First-principles data

cubic La3Sc [Pm-3m] | r2SCAN+rVV10 | heat of formation 0.0 eV atom⁻¹
tetragonal ThIrSi [I4_1md] | r2SCAN | heat of formation -1.1 eV atom⁻¹
tetragonal GaAsO4 [I-4] | PBEsol | heat of formation -1.5 eV atom⁻¹; vs experiment: GaAsO4 (P3121): formation enthalpy = -240.6 kcal/mol, or -1.739 eV/atom (298 K)
Cs2O2 [Immm] | r2SCAN | heat of formation -1.1 eV atom⁻¹; vs experiment: formation enthalpy = -120.5 kcal/mol